Q: What does DFT (r2SCAN) give for AgIrO2 (#166) (elements: metals)?
A: The energy cost of the most favourable interchange of two atoms of different species is 2.00 eV.

Task: estimate the DFT (r2SCAN) result for HfAsN (Cmcm).
Answer: density ρ 8.11 g cm⁻³, crystal binding energy relative to isolated atoms 5.90 eV per atom and DOS at the Fermi level 0.13 per eV per atom

Q: What does hybrid DFT (HSE06) give for Mg2SnSe4 (#65)?
A: The calculated smallest direct band-gap energy Eg,dir is 1.28 eV.

Task: estimate the r2SCAN+U result for K3WO5 (#36).
Answer: E_form -2.00 eV per atom

Q: What does DFT (r2SCAN) give for a (010)-oriented surface of KHg4Ga5S12 (#1)?
A: The surface energy is 0.30 J/m².

Task: estimate the r2SCAN+U result for Cs2MnAs2O6 (#4).
Answer: V/N 21.0 A^3/atom

Task: estimate the r2SCAN+rVV10 result for zinc silicate phase II.
Answer: net spin moment 0.00 μ_B/atom

Q: What does r2SCAN+U give for a (211)-oriented surface of pyrochlore manganese pyroantimonate?
A: The surface energy is 1.04 J/m².

Q: What does HSE06+D3 give for ordered W0.75Mo0.25Se2 (#187)?
A: The calculated smallest direct band-gap energy Eg,dir is 1.81 eV, the calculated energy gap including spin-orbit interaction is 1.08 eV, the density ρ is 9.36 g cm⁻³ and the energy relative to the most stable decomposition products is 2 meV per atom.

Q: What does DFT (r2SCAN) give for MnNi12Si12 (#47)?
A: The density ρ is 6.02 g cm⁻³, the energy relative to the most stable decomposition products is 61 meV per atom, the crystal binding energy relative to isolated atoms is 5.02 eV per atom and the DOS at the Fermi level is 0.29 per eV per atom.

Q: What does DFT-PBEsol give for the (20-21) surface of LaNi2Ir3 (P6/mmm) (no spin)?
A: The vacuum work function is 4.20 eV.

Task: estimate the DFT (r2SCAN) result for Bi2Hf24Zr11Ge11O96 (C2).
Answer: net spin moment 0.00 μ_B/atom

Task: estimate the DFT (r2SCAN) result for BaRuO3 (barium ruthenate) (#166).
Answer: weighted surface energy of the Wulff shape 0.86 J/m², flatness of the equilibrium crystal shape 1, particle elongation (Gibbs–Wulff construction) 1.91 and formation energy ΔEf for a 5 nm crystallite -1.926 eV per atom

Task: estimate the DFT (r2SCAN) result for InAl2P3 (#9).
Answer: high-frequency dielectric constant ε∞ (r2SCAN) 8.01

Q: What does DFT (r2SCAN) give for a (20-1)-oriented surface of Rb2PbS3 (#12) (remark: perhaps lowered by a distortion)?
A: The surface energy is 0.20 J/m².

Task: estimate the a fit to the RPA's screening (on r2SCAN's bands) result for OsSbS (#61).
Answer: range-separation parameter 1.41 Å⁻¹

Q: What does DFT (r2SCAN) give for ordered MgCdHf0.5Ti0.5Pd2 (#12)?
A: The V/N is 17.4 A^3/atom.

Q: What does r2SCAN+U give for CuNiAsO4 (#2)?
A: The net spin moment is 0.00 μ_B/atom.

Task: estimate the DFT (r2SCAN) result for HfAu9 (#12).
Answer: E_form -0.20 eV per atom

Q: What does DFT (r2SCAN) give for Ti4GaC3Sb (#160)?
A: The V/N is 13.3 A^3/atom.

Q: What does HSE06+D3 give for AuRe8Te8Se8Cl31 (P1)?
A: The E_form is -0.64 eV per atom.

Task: estimate the r2SCAN+U result for La7Ni8HfO16(O2)8 (#1).
Answer: bulk modulus B 126 GPa

Q: What does DFT (r2SCAN) give for the (101) surface of TiO2 (P-1)?
A: The surface energy is 0.50 J/m².
When TiO2 (rutile, P42/mnm) is measured, the mean surface energy is 2.2 J/m² (anhydrous surface).

Q: What does r2SCAN+rVV10 give for Y5Bi2Te4 (#166)?
A: The net spin moment is 0.00 μ_B/atom.

Q: What does the study of a defect (r2SCAN, against HSE06's band edges) give for interstitial Ne in BeO (P42/mnm)?
A: The ΔHf of the defect at EF = E_VBM + Eg/2 in its most favorable growth limit is 5.30 eV and the interstitial E_f at EF = Eg/2 (elemental chemical potential) is 5.30 eV.

Q: What does r2SCAN+U give for a neutral vacant oxygen site in zircon-type yttrium orthovanadate (O-rich)?
A: The E_f is 5.66 eV.

Task: estimate the DFT (r2SCAN) result for a (111)-oriented surface of MnSn2 (manganese distannide) (#140).
Answer: vacuum work function 4.15 eV

Task: estimate the DFT (r2SCAN) result for Mg2Hf3O8 (#212).
Answer: E_form -3.46 eV per atom

Task: estimate the learned potential, on a structure that it relaxed and DFT didn't result for a (10-14)-oriented surface of HfTaC2 (#166) (slab: large).
Answer: E_ads(H) from an ML potential on its own relaxed geometry without DFT relaxation 0.08 eV

Q: What does hybrid DFT (HSE06) give for Ru2ZrPb (Fm-3m)?
A: The calculated smallest direct band-gap energy Eg,dir is 0.20 eV and the calculated energy gap including spin-orbit interaction is 0.09 eV.

Q: What does DFT (r2SCAN) give for Fe2Co (P-3m1)?
A: The E_form is -0.16 eV per atom.

Task: estimate the DFT (r2SCAN) result for a (01-12)-oriented surface of MnFe3Si4 (#146).
Answer: surface energy 1.91 J/m²